First-principles data

Within DFT-HSE06, ordered inverse spinel Mg2TiO4 is found to have a computed band gap of 5.24 eV. ScGaO3 (space group P-3c1, No. 165) was studied in PBE0, where its computed band gap equals 5.54 eV. Bi3InS6 (space group R3m, No. 160) was studied in DFT-HSE06, where its computed band gap equals 1.45 eV. Y2Sc2Ga2O (space group I4/mmm, No. 139) was studied in DFT-HSE06, where its computed band gap equals 0.00 eV. CdGaAsS (space group R3m) was studied in HSE06+D3, where its computed band gap equals 1.60 eV. monoclinic In2Ge2O7 was studied in DFT-r2SCAN, where its computed band gap equals 2.68 eV. Experiment gives it a band gap of 4.43 eV. Hf2ON2 (space group P1, No. 1) was studied in r²SCANh, where its computed band gap equals 3.03 eV. Within DFT-HSE06, Ba2Y2Zn8O13 (space group P1, No. 1) is found to have a computed band gap of 3.26 eV.